r2SCAN+U predicts that LiNiPO4 (Cmcm) (at 600 K) has a cubic anharmonic force as a percentage of the harmonic force at classical thermal displacements of 20, a percentage contribution of four-phonon processes to the scattering of heat-carrying phonons of 12 and a percentage of κ_lat carried by phonon coherences of 14.